Simulation summary

When AgAl2Ni3 (space group P4/mmm) is calculated with PET-OMat-S (machine-learned potential), the Hill shear modulus is 50.95 GPa, the Young's modulus (Voigt–Reuss–Hill average) is 136.6 GPa, the elastic stiffness coefficient c11 is 177.8 GPa, the elastic stiffness coefficient c12 is 122.9 GPa, the elastic stiffness coefficient c13 is 131.6 GPa and the elastic stiffness coefficient c33 is 161.8 GPa.
When a sheet of ScPS4 (space group P-1) (1 layer) is calculated with HSE06+D3, the cleaving energy is 0.20 J/m².